At the DFT (r2SCAN) level, the (010) surface of MgHgSi2O6 (space group C2/c) shows a surface energy of 0.55 J/m².
According to DFT (r2SCAN), ZnGe8N10 (space group R-3) has a formation energy of -0.04 eV per atom.
At the r2SCAN+rVV10 level, Sn2Se3S (space group C2) shows a density of 4.70 g/cm³, an energy above competing phases of 78 meV/atom and a cohesive energy of 3.38 eV/atom.
At the DFT (r2SCAN) level, a neutral O vacancy in MnTiO4 (space group P21212) (O-rich) shows a formation energy of 2.60 eV.